Computed values

crystal & space group & theory & result \\
\hline
Cs4HBr3 & Cmmm & PBEsol & G_Hill 5.66 GPa; E_VRH 14.57 GPa; Hill-averaged Poisson ratio 0.288 \\
Al5InAs6 & P31m & HSE06 & polycrystalline P-wave velocity 5.574 km/s; v_t (polycrystal) 3.153 km/s; Debye temperature (elastic) 363.2 K \\